{"compound": "C8H7ClFNO", "space_group": "Cc", "method": "r²SCAN+rVV10", "theoretical density [g/cm3]": 1.59}
{"compound": "Ce1 S6 Tm3", "space_group": "P21/m", "method": "r²SCAN", "remark": "4f levels left out", "theoretical density [g/cm3]": 6.06, "total magnetic moment without the Tm 4f contribution [μB per formula unit]": 0.00}
{"compound": "Ga2 O7 Si2", "space_group": "C2/m", "method": "r²SCAN", "remark": "elastically unstable", "theoretical density [g/cm3]": 4.47}
{"compound": "I3 K1 O13 V2", "space_group": "Ima2", "method": "r²SCAN", "theoretical density [g/cm3]": 4.22}